Calculated properties

PbSi9 (R3m, #160), under an applied pressure of 6 GPa | GGA-PBE | ΔV/V: -6.625 %
ScInN2 (Cm) | MACE-MPA-0 (machine-learned potential) | V/N: 15.3 Å³ per atom